Formula, Space group, System, Method, Force from third-order IFCs as % of that from second-order IFCs at classical thermal displacements, Percentage contribution of four-phonon processes to the scattering of heat-carrying phonons, off-diagonal contribution to lattice thermal conductivity in percent
CeHf3O8, P1, at 600 K, r²SCAN, 18, 10, 27
AgGaSnS4, I-4, at 300 K, r2SCAN+rVV10, 19, 24, 2
BaCo2(PO4)2, R-3, at 600 K, r2SCAN+U, 20, 17, 20
Sc₄C₃, I4̄3d, at T = 600 K, r²SCAN, 18, 20, 18
BaTaSbO₆, P3̄1c, at T = 300 K, r²SCAN, 14, 7, 5
SrAgF4, C2/m, at 300 K, r²SCAN, 25, 16, 8
SrPt₂O₆, P3̄1m, at T = 300 K, r²SCAN, 14, 7, 2
Tm₂O₂S (thulium oxysulfide), P3̄m1, at T = 300 K, r²SCAN, 14, 4, 1
Ac₂SiI₂, R3̄m, at T = 600 K, r2SCAN+rVV10, 30, 18, 6
CsSb(PO₄)₂, P3̄, at T = 300 K, r²SCAN, 13, 17, 7
TlErTe₂, R3̄m, at T = 300 K, r2SCAN+rVV10, 22, 18, 6
La₄NiCo₃O₁₂, P1̄, at T = 300 K, r2SCAN+U, 15, 7, 14
CuPtTeO₆, C2/c, at T = 600 K, r²SCAN, 19, 17, 9
MgBe₂As₂, P3̄m1, at T = 300 K, r²SCAN, 21, 14, 1
KNaZnP₂O₇, P2₁/c, at T = 300 K, r²SCAN, 15, 27, 45
GaAl2CrS6, C2/c, at 600 K, r²SCAN, 24, 15, 18
GaRhO₃, R3̄, at T = 300 K, r²SCAN, 13, 4, 2
CaBiO₃, R3, at T = 600 K, r²SCAN, 23, 11, 30
RbKCa₂Sb₂, P4mm, at T = 300 K, r2SCAN+rVV10, 21, 16, 6
α-pentatantalum trisilicide, I4/mcm, at T = 300 K, r²SCAN, 11, 4, 1
LuY₃O₆, C2, at T = 600 K, r²SCAN, 20, 4, 16
SrMg2CrN4, Pmn21, at 600 K, r²SCAN, 21, 8, 14
Ca₂Zn₂P₃, C2/m, at T = 300 K, r²SCAN, 21, 6, 8
Li₆ZnO₄, P4₂/nmc, at T = 300 K, r²SCAN, 22, 6, 12
KGdP₄O₁₂, C2/c, at T = 300 K, r²SCAN, 13, 17, 33
olivine cobalt(III) phosphate, -, at T = 300 K, r2SCAN+U, 13, 5, 5
Mn₂Co₂₁B₆, Fm3̄m, at T = 300 K, r²SCAN, 17, 5, 8
BaCuFeF7, Cc, at 300 K, r2SCAN+U, 20, 11, 35
Ba2MnTeO6, Fm-3m, at 600 K, r2SCAN+U, 25, 20, 10
Nd₃Si₂S₈I, C2/c, at T = 600 K, r²SCAN, 22, 19, 42
Zn₂GeS₄, I4̄2m, at T = 600 K, r²SCAN, 25, 18, 2
Sc₂OSe₂, C2/m, at T = 600 K, r²SCAN, 24, 14, 9